Simulation summary

Compound & Case & Theory & Remark & Result \\
\hline
a shorted capacitor of polar (Pca21) Hf0.5Zr0.5O2 (001) between NbN(001) electrodes & 8 cation planes thick, ordered alloy, rock-salt NbN strained to fit the film, abrupt single-domain model, polarization counted from cubic fluorite, at the interface that the polarization points away from & r2SCAN+rVV10 & not checked against measurements; the electrode is strained by up to 6.6%; the film became distorted at an interface; the film reconstructed here & distance between the film's outermost cation plane and the first electrode plane 2.66 Å; vertical buckling in the electrode's terminating layer at the interface 0.27 Å; area-normalized Bader charge of the adjacent half-electrode 1.59 e/nm²; mean Bader charge q_Bader of the film's outermost O -1.34 e; maximum protrusion of film oxygen beyond the film's outermost cations 0.75 Å \\
shorted MIM capacitor with a wurtzite Al₀.₆₇Sc₀.₃₃N(0001) dielectric and Al(111) electrodes & 8 cation planes thick, ordered alloy with zigzag chains of the rarer cation, fcc Al strained to fit the film, abrupt single-domain model, with 2/3 N added for each outermost cation at its top interface, polarized toward the top interface, at the interface that the polarization points away from & r2SCAN+rVV10 & not checked against measurements; an electrode reconstructed & distance between the film's outermost cation plane and the first electrode plane 2.58 Å; vertical buckling in the electrode's terminating layer at the interface 0.84 Å; area-normalized Bader charge of the adjacent half-electrode 5.72 e/nm²; mean Bader charge q_Bader of the film's outermost N -2.28 e; maximum protrusion of film nitrogen beyond the film's outermost cations 0.58 Å \\